Computed values

When C<sub>8</sub>H<sub>12</sub>O<sub>4</sub> (space group P-1, No. 2) is calculated with r²SCAN+D3(BJ), the Voigt–Reuss–Hill shear modulus is 9.77 GPa, the polycrystalline Young's modulus (Hill) is 24.53 GPa and the Poisson's ratio (Hill) is 0.255.

When Ta<sub>4</sub>Mo (space group R-3m, No. 166) is calculated with PET-OMat-S (machine-learned potential), the Voigt–Reuss–Hill shear modulus is 47.09 GPa, the polycrystalline Young's modulus (Hill) is 130.9 GPa, the elastic stiffness coefficient c<sub>11</sub> is 254.5 GPa, the elastic stiffness coefficient c<sub>12</sub> is 170.2 GPa, the elastic stiffness coefficient c<sub>13</sub> is 164.3 GPa and the elastic stiffness coefficient c<sub>33</sub> is 274.2 GPa.